Relaxed structures from a DFT study of the ligand transfer O* + COF2 → O-COF* + F*, which hands F to a top Sn atom (originally bonded to 5 O) on bare rutile SnO2(110)

They can include metastable forms and reference structures, such as a clean host or a free molecule. Learned potentials proposed many of the starting structures, and made any amorphous part.

A slab (CF2O97Sn48), relaxed in r2SCAN+rVV10 with the first 72 atoms held:
148
Lattice="11.7086 0 0 4.0184 10.9974 0 0 0 27.5" pbc="T T F"
O 7.163 0.916 6
O 9.784 2.749 6
O 12.405 4.582 6
O 3.318 6.415 6
O 5.939 8.248 6
O 8.56 10.081 6
Sn 5.852 0 7.164
Sn 8.473 1.833 7.164
Sn 11.095 3.666 7.164
Sn 13.716 5.498 7.164
Sn 4.628 7.331 7.164
Sn 7.25 9.164 7.164
O 9.682 0.104 7.285
O 4.644 1.728 7.286
O 12.303 1.937 7.285
O 7.265 3.561 7.286
O 3.216 3.77 7.285
O 9.886 5.394 7.286
O 5.837 5.603 7.285
O 12.507 7.226 7.286
O 8.458 7.436 7.285
O 3.42 9.059 7.286
O 11.079 9.269 7.285
O 6.041 10.892 7.286
Sn 11.706 0 7.57
Sn 2.619 1.833 7.57
Sn 5.24 3.666 7.57
Sn 7.861 5.498 7.57
Sn 10.482 7.331 7.57
Sn 13.104 9.164 7.57
O 7.163 0.916 8.616
O 9.784 2.749 8.616
O 12.405 4.582 8.616
O 3.318 6.415 8.616
O 5.939 8.248 8.616
O 8.56 10.08 8.616
O 11.706 0 9.556
O 2.619 1.833 9.556
O 5.24 3.666 9.556
O 7.861 5.499 9.556
O 10.482 7.332 9.556
O 13.103 9.165 9.556
Sn 7.163 0.916 10.634
Sn 9.784 2.749 10.634
Sn 12.405 4.582 10.634
Sn 3.317 6.415 10.634
Sn 5.939 8.248 10.634
Sn 8.56 10.081 10.634
O 9.226 0.756 10.745
O 5.099 1.077 10.744
O 11.847 2.589 10.745
O 7.72 2.91 10.744
O 2.76 4.421 10.745
O 10.341 4.743 10.744
O 5.381 6.254 10.745
O 12.962 6.576 10.744
O 8.002 8.087 10.745
O 3.875 8.409 10.744
O 10.623 9.92 10.745
O 6.496 10.242 10.744
Sn 1.308 0.916 10.898
Sn 3.929 2.749 10.898
Sn 6.551 4.582 10.898
Sn 9.172 6.415 10.898
Sn 11.793 8.248 10.898
Sn 14.414 10.081 10.898
O 11.706 0 12.166
O 2.619 1.833 12.166
O 5.24 3.666 12.166
O 7.861 5.498 12.166
O 10.482 7.331 12.166
O 13.104 9.164 12.166
O 7.167 0.911 12.722
O 9.783 2.742 12.718
O 12.443 4.57 12.724
O 3.333 6.393 12.743
O 5.936 8.208 12.722
O 8.569 10.079 12.716
Sn 8.48 1.824 13.992
Sn 11.102 3.663 13.971
Sn 2.025 5.501 14.043
Sn 4.619 7.314 14.044
Sn 7.249 9.158 13.967
Sn 9.877 10.988 13.991
O 4.691 1.67 14.139
O 7.303 3.496 14.141
O 9.934 5.336 14.087
O 12.55 7.171 14.128
O 3.457 8.999 14.128
O 6.079 10.83 14.086
O 9.646 0.155 14.155
Sn 2.617 1.814 14.222
O 12.261 1.984 14.153
Sn 5.25 3.651 14.249
O 3.193 3.809 14.196
Sn 7.881 5.492 14.222
O 5.809 5.637 14.194
O 8.428 7.491 14.155
O 11.043 9.32 14.156
Sn 4.023 10.981 14.25
Sn 10.494 7.321 14.251
Sn 13.111 9.153 14.255
O 7.157 0.925 15.337
O 9.769 2.765 15.332
O 12.356 4.599 15.316
O 5.938 8.308 15.308
O 8.55 10.102 15.33
O 3.304 6.429 15.404
O 2.633 1.7 16.225
O 7.991 5.429 16.226
O 5.307 3.562 16.319
O 10.523 7.289 16.272
O 13.112 9.151 16.275
O 4.037 10.948 16.269
Sn 7.182 0.889 17.318
Sn 9.775 2.747 17.319
O 2.696 4.363 17.322
Sn 12.397 4.57 17.299
O 5.462 6.292 17.257
Sn 5.955 8.246 17.29
Sn 8.563 10.088 17.317
O 11.807 2.62 17.549
Sn 3.38 6.333 17.48
O 7.989 8.136 17.544
O 9.198 0.809 17.581
Sn 3.854 2.697 17.587
Sn 6.618 4.637 17.578
O 13.022 6.468 17.646
O 3.96 8.317 17.641
O 10.582 9.964 17.579
O 6.552 10.175 17.646
Sn 1.286 0.884 17.721
O 5.159 1.051 17.676
O 7.722 2.847 17.676
O 10.38 4.667 17.661
Sn 9.204 6.424 17.727
Sn 11.828 8.209 17.724
Sn 14.437 10.033 17.723
O 2.62 1.827 18.846
O 5.034 3.962 18.848
O 7.836 5.517 18.848
O 11.682 0.004 18.895
O 10.485 7.352 18.897
O 13.094 9.176 18.888
O 3.81 5.883 19.411
C 4.419 4.798 19.842
F 3.564 3.979 20.505
F 5.405 5.113 20.708

A slab (CF2O97Sn48), relaxed in r2SCAN+rVV10 with the first 72 atoms held:
148
Lattice="11.7086 0 0 4.0184 10.9974 0 0 0 27.5" pbc="T T F"
O 7.163 0.916 6
O 9.784 2.749 6
O 12.405 4.582 6
O 3.318 6.415 6
O 5.939 8.248 6
O 8.56 10.081 6
Sn 5.852 0 7.164
Sn 8.473 1.833 7.164
Sn 11.095 3.666 7.164
Sn 13.716 5.498 7.164
Sn 4.628 7.331 7.164
Sn 7.25 9.164 7.164
O 9.682 0.104 7.285
O 4.644 1.728 7.286
O 12.303 1.937 7.285
O 7.265 3.561 7.286
O 3.216 3.77 7.285
O 9.886 5.394 7.286
O 5.837 5.603 7.285
O 12.507 7.226 7.286
O 8.458 7.436 7.285
O 3.42 9.059 7.286
O 11.079 9.269 7.285
O 6.041 10.892 7.286
Sn 11.706 0 7.57
Sn 2.619 1.833 7.57
Sn 5.24 3.666 7.57
Sn 7.861 5.498 7.57
Sn 10.482 7.331 7.57
Sn 13.104 9.164 7.57
O 7.163 0.916 8.616
O 9.784 2.749 8.616
O 12.405 4.582 8.616
O 3.318 6.415 8.616
O 5.939 8.248 8.616
O 8.56 10.08 8.616
O 11.706 0 9.556
O 2.619 1.833 9.556
O 5.24 3.666 9.556
O 7.861 5.499 9.556
O 10.482 7.332 9.556
O 13.103 9.165 9.556
Sn 7.163 0.916 10.634
Sn 9.784 2.749 10.634
Sn 12.405 4.582 10.634
Sn 3.317 6.415 10.634
Sn 5.939 8.248 10.634
Sn 8.56 10.081 10.634
O 9.226 0.756 10.745
O 5.099 1.077 10.744
O 11.847 2.589 10.745
O 7.72 2.91 10.744
O 2.76 4.421 10.745
O 10.341 4.743 10.744
O 5.381 6.254 10.745
O 12.962 6.576 10.744
O 8.002 8.087 10.745
O 3.875 8.409 10.744
O 10.623 9.92 10.745
O 6.496 10.242 10.744
Sn 1.308 0.916 10.898
Sn 3.929 2.749 10.898
Sn 6.551 4.582 10.898
Sn 9.172 6.415 10.898
Sn 11.793 8.248 10.898
Sn 14.414 10.081 10.898
O 11.706 0 12.166
O 2.619 1.833 12.166
O 5.24 3.666 12.166
O 7.861 5.498 12.166
O 10.482 7.331 12.166
O 13.104 9.164 12.166
O 7.164 0.956 12.724
O 9.768 2.772 12.743
O 12.366 4.594 12.723
O 3.318 6.424 12.717
O 5.935 8.254 12.722
O 8.552 10.083 12.717
Sn 5.853 0.008 13.969
Sn 8.482 1.85 14.043
Sn 11.075 3.663 14.044
Sn 13.708 5.501 13.968
Sn 4.622 7.341 13.991
Sn 7.243 9.174 13.991
O 9.644 0.165 14.128
O 12.259 1.993 14.128
O 3.169 3.828 14.086
O 5.798 5.668 14.139
O 8.41 7.495 14.14
O 11.041 9.333 14.086
O 4.673 1.673 14.153
O 7.293 3.527 14.195
Sn 5.221 3.671 14.222
O 9.908 5.357 14.195
Sn 7.851 5.513 14.249
O 12.548 7.18 14.154
Sn 10.484 7.352 14.222
O 3.455 9.009 14.156
O 6.077 10.842 14.155
Sn 11.699 0.011 14.255
Sn 2.606 1.844 14.25
Sn 13.097 9.18 14.251
O 7.162 0.862 15.314
O 12.459 4.562 15.311
O 3.333 6.399 15.331
O 5.944 8.24 15.336
O 8.57 10.061 15.332
O 9.793 2.733 15.404
O 5.117 3.728 16.225
O 10.464 7.474 16.226
O 11.697 0.012 16.274
O 2.579 1.871 16.27
O 7.789 5.599 16.318
O 13.079 9.216 16.271
Sn 7.149 0.913 17.297
O 7.642 2.87 17.305
Sn 12.411 4.596 17.293
O 10.405 4.804 17.277
Sn 3.326 6.416 17.317
Sn 5.92 8.275 17.318
Sn 8.556 10.073 17.318
O 5.114 1.028 17.547
Sn 9.726 2.835 17.482
O 13.004 6.546 17.544
O 9.144 0.848 17.646
O 11.79 2.699 17.643
Sn 6.478 4.529 17.585
Sn 9.247 6.462 17.58
O 3.902 8.354 17.58
O 6.537 10.197 17.581
Sn 1.272 0.954 17.723
Sn 3.894 2.739 17.724
O 2.719 4.496 17.65
O 5.379 6.319 17.676
O 7.944 8.111 17.676
Sn 11.813 8.276 17.725
O 10.566 9.983 17.656
Sn 14.39 10.126 17.723
O 5.245 3.661 18.846
O 8.068 5.203 18.846
O 10.489 7.311 18.847
O 2.615 1.81 18.896
O 13.125 9.16 18.896
O 4.025 10.984 18.887
O 9.407 3.361 19.415
C 8.652 4.35 19.846
F 7.604 3.89 20.57
F 9.352 5.177 20.655

A slab (CF2O97Sn48), relaxed in r2SCAN+rVV10 with the first 72 atoms held:
148
Lattice="11.7086 0 0 4.0184 10.9974 0 0 0 27.5" pbc="T T F"
O 7.163 0.916 6
O 9.784 2.749 6
O 12.405 4.582 6
O 3.318 6.415 6
O 5.939 8.248 6
O 8.56 10.081 6
Sn 5.852 0 7.164
Sn 8.473 1.833 7.164
Sn 11.095 3.666 7.164
Sn 13.716 5.498 7.164
Sn 4.628 7.331 7.164
Sn 7.25 9.164 7.164
O 9.682 0.104 7.285
O 4.644 1.728 7.286
O 12.303 1.937 7.285
O 7.265 3.561 7.286
O 3.216 3.77 7.285
O 9.886 5.394 7.286
O 5.837 5.603 7.285
O 12.507 7.226 7.286
O 8.458 7.436 7.285
O 3.42 9.059 7.286
O 11.079 9.269 7.285
O 6.041 10.892 7.286
Sn 11.706 0 7.57
Sn 2.619 1.833 7.57
Sn 5.24 3.666 7.57
Sn 7.861 5.498 7.57
Sn 10.482 7.331 7.57
Sn 13.104 9.164 7.57
O 7.163 0.916 8.616
O 9.784 2.749 8.616
O 12.405 4.582 8.616
O 3.318 6.415 8.616
O 5.939 8.248 8.616
O 8.56 10.08 8.616
O 11.706 0 9.556
O 2.619 1.833 9.556
O 5.24 3.666 9.556
O 7.861 5.499 9.556
O 10.482 7.332 9.556
O 13.103 9.165 9.556
Sn 7.163 0.916 10.634
Sn 9.784 2.749 10.634
Sn 12.405 4.582 10.634
Sn 3.317 6.415 10.634
Sn 5.939 8.248 10.634
Sn 8.56 10.081 10.634
O 9.226 0.756 10.745
O 5.099 1.077 10.744
O 11.847 2.589 10.745
O 7.72 2.91 10.744
O 2.76 4.421 10.745
O 10.341 4.743 10.744
O 5.381 6.254 10.745
O 12.962 6.576 10.744
O 8.002 8.087 10.745
O 3.875 8.409 10.744
O 10.623 9.92 10.745
O 6.496 10.242 10.744
Sn 1.308 0.916 10.898
Sn 3.929 2.749 10.898
Sn 6.551 4.582 10.898
Sn 9.172 6.415 10.898
Sn 11.793 8.248 10.898
Sn 14.414 10.081 10.898
O 11.706 0 12.166
O 2.619 1.833 12.166
O 5.24 3.666 12.166
O 7.861 5.498 12.166
O 10.482 7.331 12.166
O 13.104 9.164 12.166
O 7.196 0.898 12.717
O 9.825 2.739 12.741
O 3.298 6.408 12.725
O 5.935 8.253 12.718
O 8.551 10.081 12.719
O 12.409 4.545 12.751
Sn 8.493 1.84 14.001
Sn 13.7 5.482 14.041
Sn 4.626 7.318 13.972
Sn 7.253 9.156 13.992
Sn 9.876 10.995 13.974
O 4.697 1.671 14.083
O 7.309 3.505 14.114
Sn 11.105 3.668 14.09
O 9.919 5.339 14.143
O 5.799 5.655 14.144
O 12.537 7.165 14.106
O 8.417 7.49 14.146
O 11.033 9.32 14.136
O 9.659 0.143 14.196
Sn 2.642 1.836 14.208
O 12.277 1.965 14.213
O 3.195 3.825 14.154
O 3.464 9.01 14.154
Sn 13.095 9.143 14.207
O 6.074 10.83 14.161
Sn 4.022 10.986 14.237
Sn 5.256 3.658 14.253
Sn 7.865 5.49 14.252
Sn 10.483 7.319 14.258
O 7.134 0.93 15.31
O 3.325 6.46 15.325
O 5.929 8.253 15.328
O 8.547 10.095 15.335
O 9.748 2.747 15.365
O 12.41 4.613 15.412
O 2.773 1.777 16.203
O 13.078 9.06 16.209
O 5.318 3.607 16.273
O 7.84 5.503 16.27
O 10.472 7.329 16.275
O 4.072 10.894 16.345
Sn 7.154 0.903 17.29
O 11.861 2.559 17.285
Sn 3.324 6.414 17.311
Sn 5.961 8.22 17.307
Sn 8.558 10.079 17.322
O 9.188 0.716 17.363
Sn 9.821 2.695 17.401
O 2.803 4.472 17.435
Sn 1.41 0.988 17.495
O 10.355 4.638 17.527
Sn 12.428 4.56 17.509
Sn 14.321 10.002 17.515
O 5.34 6.31 17.594
O 13.046 6.557 17.58
O 7.971 8.15 17.602
O 10.591 9.956 17.571
O 5.135 1.006 17.651
Sn 3.966 2.783 17.731
O 7.781 2.793 17.675
Sn 6.582 4.555 17.726
Sn 9.196 6.36 17.714
Sn 11.779 8.203 17.735
O 3.937 8.399 17.67
O 6.489 10.186 17.654
O 2.589 1.824 18.82
O 13.103 9.232 18.843
O 5.261 3.677 18.909
O 7.848 5.519 18.888
O 10.466 7.318 18.896
O 11.508 0.297 19.003
F 12.461 4.374 19.419
O 10.221 2.1 19.501
C 10.945 1.151 19.788
F 11.19 0.945 21.055

A slab (CF2O97Sn48), relaxed in r2SCAN+rVV10 with the first 72 atoms held:
148
Lattice="11.7086 0 0 4.0184 10.9974 0 0 0 27.5" pbc="T T F"
O 7.163 0.916 6
O 9.784 2.749 6
O 12.405 4.582 6
O 3.318 6.415 6
O 5.939 8.248 6
O 8.56 10.081 6
Sn 5.852 0 7.164
Sn 8.473 1.833 7.164
Sn 11.095 3.666 7.164
Sn 13.716 5.498 7.164
Sn 4.628 7.331 7.164
Sn 7.25 9.164 7.164
O 9.682 0.104 7.285
O 4.644 1.728 7.286
O 12.303 1.937 7.285
O 7.265 3.561 7.286
O 3.216 3.77 7.285
O 9.886 5.394 7.286
O 5.837 5.603 7.285
O 12.507 7.226 7.286
O 8.458 7.436 7.285
O 3.42 9.059 7.286
O 11.079 9.269 7.285
O 6.041 10.892 7.286
Sn 11.706 0 7.57
Sn 2.619 1.833 7.57
Sn 5.24 3.666 7.57
Sn 7.861 5.498 7.57
Sn 10.482 7.331 7.57
Sn 13.104 9.164 7.57
O 7.163 0.916 8.616
O 9.784 2.749 8.616
O 12.405 4.582 8.616
O 3.318 6.415 8.616
O 5.939 8.248 8.616
O 8.56 10.08 8.616
O 11.706 0 9.556
O 2.619 1.833 9.556
O 5.24 3.666 9.556
O 7.861 5.499 9.556
O 10.482 7.332 9.556
O 13.103 9.165 9.556
Sn 7.163 0.916 10.634
Sn 9.784 2.749 10.634
Sn 12.405 4.582 10.634
Sn 3.317 6.415 10.634
Sn 5.939 8.248 10.634
Sn 8.56 10.081 10.634
O 9.226 0.756 10.745
O 5.099 1.077 10.744
O 11.847 2.589 10.745
O 7.72 2.91 10.744
O 2.76 4.421 10.745
O 10.341 4.743 10.744
O 5.381 6.254 10.745
O 12.962 6.576 10.744
O 8.002 8.087 10.745
O 3.875 8.409 10.744
O 10.623 9.92 10.745
O 6.496 10.242 10.744
Sn 1.308 0.916 10.898
Sn 3.929 2.749 10.898
Sn 6.551 4.582 10.898
Sn 9.172 6.415 10.898
Sn 11.793 8.248 10.898
Sn 14.414 10.081 10.898
O 11.706 0 12.166
O 2.619 1.833 12.166
O 5.24 3.666 12.166
O 7.861 5.498 12.166
O 10.482 7.331 12.166
O 13.104 9.164 12.166
O 7.165 0.906 12.716
O 9.796 2.781 12.725
O 12.395 4.597 12.745
O 3.284 6.415 12.725
O 5.947 8.242 12.716
O 8.565 10.074 12.721
Sn 5.851 0.004 13.989
Sn 8.479 1.839 13.969
Sn 11.109 3.678 14.049
Sn 13.699 5.489 14.049
Sn 4.62 7.328 13.97
Sn 7.246 9.166 13.989
O 9.648 0.167 14.108
O 4.684 1.67 14.135
O 12.267 1.991 14.144
O 7.297 3.502 14.126
O 3.177 3.822 14.144
O 5.79 5.657 14.108
O 3.464 9.009 14.126
O 6.081 10.835 14.135
Sn 11.708 0.005 14.249
Sn 5.235 3.666 14.249
O 9.918 5.356 14.192
Sn 7.847 5.495 14.218
O 12.531 7.183 14.19
O 8.426 7.495 14.164
Sn 13.112 9.176 14.22
O 11.035 9.32 14.163
Sn 2.618 1.835 14.252
Sn 10.48 7.336 14.258
O 7.169 0.906 15.328
O 9.762 2.731 15.317
O 3.341 6.43 15.32
O 5.947 8.238 15.328
O 8.563 10.076 15.33
O 12.407 4.581 15.412
O 7.768 5.51 16.222
O 13.123 9.252 16.223
O 2.64 1.804 16.266
O 5.246 3.654 16.266
O 10.449 7.383 16.347
O 4.026 10.988 16.264
Sn 7.166 0.911 17.315
Sn 9.772 2.755 17.301
Sn 3.314 6.431 17.305
Sn 5.944 8.243 17.314
Sn 8.547 10.099 17.31
O 10.303 4.708 17.433
O 13.005 6.599 17.442
O 11.767 2.619 17.523
O 2.759 4.509 17.528
Sn 12.399 4.59 17.5
O 9.181 0.814 17.609
O 5.149 1.019 17.603
O 7.745 2.856 17.585
O 5.342 6.317 17.613
Sn 9.09 6.346 17.576
O 7.997 8.138 17.629
Sn 11.884 8.304 17.589
O 3.918 8.367 17.584
O 10.577 9.944 17.63
O 6.535 10.175 17.604
Sn 1.298 0.942 17.714
Sn 3.911 2.77 17.715
Sn 6.512 4.563 17.725
Sn 14.447 10.111 17.723
O 7.844 5.515 18.846
O 13.099 9.191 18.847
O 2.617 1.837 18.874
O 5.235 3.64 18.898
O 10.525 7.264 18.918
O 4.044 10.996 18.896
F 12.256 4.77 19.412
C 10.825 6.979 20.202
F 9.961 6.084 20.658
O 11.685 7.468 20.841
